Calculated properties

1. Rh (Fm-3m), cleavage through a sheet of V on Rh sites in the (111) plane, 4.0 V per nm² or 1 per 4 primitive cells of the plane, neutral cell, cut between atomic planes 2.19 Å apart: r2SCAN+rVV10 on r2SCAN geometries (remark: not checked against measurements; r2SCAN probably overstates the clean faces' magnetism) change in the rigid work of separation per V atom (from the pure crystal's) 0.48 eV, peak traction (in rigid separation, estimated at r2SCAN's peak opening) 38.1 GPa, relative change in the peak traction (from the pure crystal's, estimated at r2SCAN's peak opening) 2.9 %